DFT results

With PET-OMAD-S (machine-learned potential), we obtain for cubic Laves phase ZrIr2 a lowest optical phonon at the zone centre (negative if imaginary) of -89.95 cm⁻¹.